Calculated properties

TiZr4Si3 in I4/mcm, #140 | DFT-r2SCAN | mass density 5.56 g/cc | atomization energy per atom 6.02 eV per atom | DOS(EF) 0.889 per eV per atom
rocksalt BiSm | DFT-r2SCAN | mass density 9.01 g/cc | energy relative to the most stable decomposition products -263 meV/atom | DOS(EF) 0.12 per eV per atom